Computed values

compound & symmetry & functional & average volume per atom [Å³ per atom] \\
\hline
tetragonal Mn1 Sb2 Sr1 & P4/nmm & DFT-r2SCAN & 28.4 \\